Calculated properties

Task: estimate the PBEsol on r2SCAN geometries result for Pt(i) migration in hexagonal dipalladium silicide (space group P-62m) (remark: not checked against measurements; the whole cell distorts, so it may depend on the cell's size).
Answer: migration barrier in all three dimensions 1.77 eV, highest saddle-point energy along the Pt diffusion path relative to bulk Pt 2.23 eV and Em for the direct interstitial mechanism, solute never residing on a host site 2.53 eV

Q: What does r2SCAN give for interstitial Si near the interface of SiO2 on Si(001) (model 3) (5.4 Å into the Si from interface 1, bonded to 4 Si at charge +2, bonded to 4 Si at charge -1) (remark: one site in one model; the defect moves or rebonds away from this site; the same calculation in HSE06 missed its lab check)?
A: The effective Hubbard correlation energy U of the defect at charge -1 is 0.41 eV.

Task: estimate the HISS + transition-state theory with r2SCAN prefactors result for oxygen vacancy in amorphous mixed In–W oxide, metal ratio In:W = 5:1 (mean of the values at the individual sites) (remark: a learned potential made the glass; not checked against measurements; only 12 of 24 sites gave a value; in r2SCAN it would probably ionise first at most sites; a larger cell would probably lower r2SCAN's barrier at some sites).
Answer: order of magnitude (log10) of the per-second rate of the vacancy's lowest-barrier move at 100 °C, charge state 0 -8.8, order of magnitude (log10) of the per-second rate of the vacancy's lowest-barrier move at 250 °C, charge state 0 -2.3 and order of magnitude (log10) of the per-second rate of the vacancy's lowest-barrier move at 400 °C, charge state 0 1.3

Task: estimate the r2SCAN result for an O atom (bonded to 2 Ga and 2 Zn; 2.50 Å from the defect) at an O vacancy (charge 0; the missing O was bonded to 2 Ga and 1 Zn; nearest metals Zn at 1.6 Å, Ga at 1.7 Å, Ga at 2.3 Å, Ga at 2.8 Å and Zn at 3.7 Å) in amorphous multicomponent oxide with In, Ga and Zn cations in a mole ratio of 1:2:1 (remark: such values missed their lab check; a learned potential made the glass).
Answer: ¹⁷O quadrupolar coupling constant C_Q -4.38 MHz and asymmetry parameter of the nuclear quadrupole interaction 0.68

Task: estimate the rev-vdW-DF2 on r2SCAN+rVV10 geometries result for the reaction Si-O + NH3 → Si-NH2 + H-O of one molecule with one Si-O bond in amorphous La2Si2O7 (at the bond with the lowest transition state found) (remark: barely checked against measurements; a learned potential made the glass; probably about 0.2 eV too low, to judge by coupled cluster on molecules; the search is unsure in glasses with a metal; includes the molecule's move from another atom, where it may react more easily).
Answer: activation energy relative to the molecule's lowest-energy state next to the bond 0.89 eV

Task: estimate the r2SCAN result for monoclinic (P21/c) ZrO2 with Mg on 6.25% of the cation sites and Mo on 6.25% of the cation sites (stress-free, one quasi-random Zr28Mg2Mo2O64 cell) (remark: not checked against measurements).
Answer: orientationally averaged ε∞ 5.00

Task: estimate the r2SCAN on r2SCAN+rVV10 geometries result for an O atom (bonded to H and S; donating an H bond to O) of intact adsorbed MeSO3H on hydroxylated monoclinic ZrO2(-111), with 4.5 bridging OH per nm² (coverage 0.75 per nm²) (remark: at best metastable, as a reacted form is lower; a bond of the surface opens).
Answer: net Bader charge of the oxygen atom in the ground state -1.33 e, Q_Bader of O (final state, incl. core-hole charge) -0.76 e and core-hole-induced increase in the adsorbate's Bader electron count (overestimates CT) 0.14

Q: What does r2SCAN give for the Si-C pair (Si on Mo's site and interstitial C) in Mo (space group Im-3m) (108-site supercell, 2.40 Å apart, sharing no host neighbours, C beside 5 Mo) (remark: not checked against measurements; the interaction reaches far, so further shells and periodic images may matter)?
A: The binding energy Eb (positive values indicate an attractive interaction) is -0.746 eV.

Q: What does optB86b-vdW on r2SCAN geometries give for interstitial Cr in TiB2 (space group P6/mmm) (remark: not checked against measurements; may not be converged with the cell's size)?
A: The dissolution energy of Cr, referenced to bulk Cr is 9.08 eV.

Task: estimate the r2SCAN result for Hf0.5Zr0.5O2 in the polar orthorhombic Pca2_1 structure with Gd replacing 12.5% and Si replacing 6.25% of the cations, charge-balanced by vacancies on 3.12% of the O sites (zero external stress, random alloy modelled by one Hf13Zr13Gd4Si2O62 SQS) (remark: not checked against measurements; a more distorted form of the stress-free polar phase is lower).
Answer: orientationally averaged ε∞ 4.63

Task: estimate the HSE06 (relaxed in HSE06) + transition-state theory with r2SCAN prefactors result for H_i defect in amorphous In-Mg oxide, cation ratio In:Mg = 5:1 (model 4 (145 atoms/cell)) (remark: a learned potential made the glass; the activation energy is too high, to judge by measurements on In-Ga-Zn oxides).
Answer: activation energy Ea for diffusion of the defect with charge +1 between 100 and 400 °C 0.91 eV and log10 D0 (cm²/s), q = +1, 100–400 °C -1.6

Q: What does PBEsol give for the band of the antisymmetric deformation of CH3 bonded to N (mixed with the bend of CH bonded to two C and Hf; 12 modes per cell) at the reacting site after the step HfCp(NMe2)3 → Hf(C5H5)(NMe2)2* + NMe2* on Si(100)-p(2×2) (clean, buckled dimers) (A_cell = 1.2 nm²) (remark: not checked against measurements; the product may have lower forms; rough, from few k-points)?
A: The IR intensity per cell summed over both in-plane directions is 140 km/mol.